crystal  symmetry  system  method  remark  diffusion barrier at -2% equibiaxial strain in the (001) plane [eV]  Em under [100] uniaxial stress at +1% strain (most favourable orientation) [eV]
alpha-Al2O3  R-3c  Ga migration by the interstitial mechanism, path: the lowest for long-range travel, charge +1  r2SCAN  a rival form or path lies close; it may have changed its form; not checked against measurements  1.987  1.785